formula  space group  case  observed  method  result
Au2F8Sr  I422  -  -  r²SCAN  shear modulus 13 GPa; Young's modulus 34 GPa
GeHfHo  P4/nmm  -  -  r²SCAN  shear modulus 53 GPa; Young's modulus 134 GPa
Dy5Zn3  P4/mmm  (110) surface  -  r²SCAN  surface energy 1.06 J/m²
ZrZnGa2  P4/mmm  -  -  r²SCAN  density 7.44 g/cm³; energy above competing phases -12 meV/atom; cohesive energy 3.74 eV/atom; states at Fermi level 0.22 per eV per atom
Br3CdRb  Pnma  -  -  HSE  calculated band gap 4.09 eV
Ba16O48Ti12WZr3  R3m  -  -  r2SCANh  volume 13.3 Å³ per atom
Li2Mg3Si2  R3m  (0001) surface  -  r2SCAN+rVV10  surface energy 0.67 J/m²
F5InMg  C2/c  -  -  r²SCAN  formation energy -3.11 eV per atom
LaRuGa2  Cmcm  -  -  r2SCAN+rVV10  shear modulus 32 GPa; Young's modulus 85 GPa
BaIn4  I4/mmm  -  -  r²SCAN  density 6.53 g/cm³; energy above competing phases -54 meV/atom; cohesive energy 2.84 eV/atom; states at Fermi level 0.19 per eV per atom
(1-10) BiCr7Nd8O24 surface  P-1  -  -  r2SCAN+U  surface energy 1.35 J/m²
fcc Rh  -  -  density 12.44 g/cm³ (fcc, 293 K), cohesive energy 138 kcal/mol, or 5.98 eV per atom (298 K)  r2SCAN+rVV10  density 12.58 g/cm³; energy above competing phases 2 meV/atom; cohesive energy 5.82 eV/atom; states at Fermi level 1.22 per eV per atom
(113) PbPd5Si surface  P4/mmm  -  -  r²SCAN  work function 4.51 eV
Zr4C2O  C2/m  -  -  r²SCAN  formation energy -1.50 eV per atom
Ag40O32Si7Zr  Cm  -  -  r2SCANh  net magnetic moment 0.00 μB per atom
(121) AgPt4 surface  I4/m  slab: large  -  RPBE  adsorption energy of H by RPBE -0.47 eV; adsorption energy of S by RPBE -1.604 eV; adsorption energy of H less that of S by RPBE 1.13 eV